Simulation summary

| crystal | symmetry | system | functional | remark | result |
|---|---|---|---|---|---|
| monoclinic PtWTa₂Si₄ | No. 6 | - | PBEsol | - | DOS within ~0.2 eV of EF 0.586 states/eV per atom |
| orthorhombic NbFeO₄ | No. 65 | no spin | LDA | doubtful | DOS within ~0.4 eV of EF 0.750 states/eV per atom |
| rhombohedral Sn₅C₃ | No. 160 | at 2 GPa | PBEsol | - | average volume per atom 18 Å³ per atom |
| tetragonal MoTa₂C₃ | No. 139 | - | PET-OMat-S (machine-learned potential) | - | lowest zone-center optical phonon frequency (negative if imaginary) 108.9 1/cm |
| monoclinic SnSiO₄ | No. 14 | - | LDA | - | calculated Eg^dir 1.836 eV |
| hexagonal MoSnSe₂S₂ | No. 187 | - | HSE06 | - | calculated electronic band gap 0.0 eV |
| AuInSn3 | Cc | - | PET-MAD-S 1.6 (machine-learned potential) | - | average volume per atom 25 Å³ per atom |
| P₂O₃ | - | sheet | PBEsol | - | E_vac − E_CBM 2.4 eV |
| rhombohedral InScCdO₄ | No. 160 | -1.5% uniaxial strain along [0001] | PBE0 | - | calculated electronic band gap 3.3 eV |
| orthorhombic TiZrBa₂O₆ | No. 25 | +0.75% shear strain between [001] and [100] | PBE | doubtful: the cells may differ in a second way, such as a distortion that only some of them made, so their differences needn't come from the stated change | electron effective mass 0.75 m0 |
| orthorhombic CoPdSi₂ | No. 26 | - | RPBE | - | DOS within ~0.2 eV of EF 0.295 states/eV per atom |
| antifluorite Mg₂C | - | - | PBEsol | without LO-TO splitting | ω_max(Γ) 406 1/cm |